Computed values

With PBEsol ΔSCF on r2SCAN+rVV10 geometries, we obtain for a surface Al atom (bonded to 3 O, and to F of the adsorbate; 0.3 Å above the adsorbate-free surface's top heavy atom; one of 3 alike) beside intact adsorbed TiF4 on clean α-Al$_{2}$O$_{3}$(0001) slab (coverage 0.73 per nm²) (remark: its lab check passed, but had no case like this; partly dissociated, with a bond stretched by over 18%; its calibration, in a metal, may not carry over) an Al 2p3/2 core-level binding energy (CLBE, from the surface's pre-adsorption vacuum level, aligned to one measured peak) of 78.99 eV.